First-principles data

HSE06 hybrid DFT predicts that Al4GaN2P3 [I-4m2, #119] (uniaxial strain ∥ [001]: +1%, transverse dimensions constant) has a computed minimum vertical band gap of 0.567 eV, a strain energy of 0.788 meV per atom and a uniaxial tensile stress (negative in compression) of 1.565 GPa.
r2SCAN meta-GGA gives Rh3Zn [Imm2, #44] ((100) biaxial strain, ε = -0.75%) a volume per atom of 13.6 Å3/atom.
HSE06 hybrid DFT predicts that Al5PdY [P4/mmm, #123] ([100] axis strained uniaxially by -1%) has a computed bandgap energy of 0.00 eV.
PBEsol+DMFT predicts that Hf3NbO8 [Cmmm, #65] ([010] axis strained uniaxially by +4.5%) has a largest persistent d-electron local moment in the paramagnet of 0.941 Bohr magnetons and a maximum instantaneous local moment of a d shell of 1.484 Bohr magnetons.
r2SCAN meta-GGA predicts that Mg2SnY3 [P-3m1, #164] has a stiffness matrix element C33 of 119.8 GPa, a stiffness matrix element C44 of 26.65 GPa, a VRH Poisson's ratio of 0.260, a longitudinal sound speed in the polycrystalline material of 4.573 km/s, a transverse elastic wave velocity in the polycrystal of 2.603 km/s and a Debye characteristic temperature from elastic data of 288.2 K.
DFT (PBEsol) predicts that CrMo2N2Nb [P4mm, #99] ((001) biaxial strain, ε = +2%) has a lattice parameter along the a axis of 3.094 Å, a unit-cell edge length c of 7.468 Å, a ρ of 8.473 g/cc, an average distance from each atom to its closest neighbor of 2.056 Å, a smallest first-neighbour distance of nitrogen of 1.978 Å and a longest N–X distance (X = first-shell neighbor) of 2.197 Å.
DFT-LDA predicts that Si4Sn [I4_1/amd, #141] (with the lattice vectors of GeSi4) has a density of states N(E) averaged over approximately E_F ± 0.2 eV of 0.037 states/eV per atom.
r2SCAN meta-GGA gives N4Ta2TiZr [Pmm2, #25] (+2% (001) biaxial strain, out-of-plane dimension fixed) a density of states N(E) averaged over approximately E_F ± 0.2 eV of 0.356 states/eV per atom, a strain energy of 19.07 meV per atom and a half-trace of the in-plane stress tensor (compression negative) of 13.88 GPa.
r2SCAN meta-GGA predicts that Cd4MgSTe4 [R3m, #160] has a stiffness matrix element C13 of 28.74 GPa, a stiffness matrix element C33 of 70.56 GPa, a stiffness matrix element C44 of 12.19 GPa, a VRH Poisson's ratio of 0.348, a longitudinal sound speed in the polycrystalline material of 3.447 km/s and a transverse elastic wave velocity in the polycrystal of 1.664 km/s.
PBEsol+DMFT predicts that Al2MnTa [P4/mmm, #123] has a computed bandgap energy of 0.00 eV.
PET-OMat-S (machine-learned potential) gives Ta4C3P [R-3m] a stiffness matrix element C44 of 113.7 GPa, a VRH Poisson's ratio of 0.292, a longitudinal sound speed in the polycrystalline material of 5.655 km/s, a transverse elastic wave velocity in the polycrystal of 3.065 km/s and a Debye characteristic temperature from elastic data of 438.9 K.
HSE06 hybrid DFT predicts that Cu2GeHgTe4 [Aem2, #39] (remark: doubtful: it includes the strain energy of another functional's geometry) has a ΔE_f of -0.16 eV atom⁻¹.